Simulation summary

formula & case & method & remark & result \\
\hline
gaseous Si(NH2)(OMe) & name: amido(methoxo)silicon & binary-encounter-Bethe (BEB) theory on Hartree-Fock orbitals with an ωB97M-V threshold & not checked against measurements & k_iz (Maxwellian, T_e = 2 eV) 3.7e-16 m³/s; k_iz (Maxwellian, T_e = 3 eV) 2.5e-15 m³/s; k_iz (Maxwellian, T_e = 5 eV) 1.5e-14 m³/s; k_iz (Maxwellian, T_e = 10 eV) 7e-14 m³/s \\
(0001) surface of β-Si3N4 bearing 6.0 NH2 and 6.0 NH per nm², after 4.0 NH2 per nm² were replaced by Br & reaction NH2(surface) + 1/2 Br2(g) → Br(surface) + 1/2 N2(g) + H2(g), 1.50 nm² cell & r2SCAN+rVV10 & not checked against measurements & mean reaction energy between zero coverage and this coverage 0.11 eV \\